| Compound | Symmetry | Method | Result |
|---|---|---|---|
| H1 Ti3(0001) surface | P-3m1, #164 | r2SCAN meta-GGA | specific surface energy 0.83 J/m2 |
| Bi2 Sn1 Sr1 | P4/mmm, #123 | r²SCAN+rVV10 | incompressibility 47 GPa |
| Ba1 Cu2 S4 Ti1 | P3_121, #152 | HSE06 hybrid DFT | theoretical minimum vertical gap between the valence and conduction bands 2.33 eV; theoretical band gap in the presence of spin-orbit coupling 2.27 eV; crystallographic density Dx 4.11 g/cm3; energy relative to competing phases 33 meV/atom |
| KAlTe2 | I-42d | r²SCAN+rVV10 | net magnetization 0.00 μ_B/atom |
| Co2 Ga1 Pa1(100) surface | Fm-3m, #225 | r2SCAN meta-GGA | specific surface energy 1.33 J/m2 |
| O10 Ru1 Ti4 | P4_2/mnm, #136 | r2SCAN meta-GGA | incompressibility 224 GPa |
| Cd1 Cs30 Ge32(010) surface | P2, #3 | r2SCAN meta-GGA | specific surface energy 0.20 J/m2 |
| O9 Si4 Sr1 | C2, #5 | r2SCAN meta-GGA | net magnetization 0.00 μ_B/atom |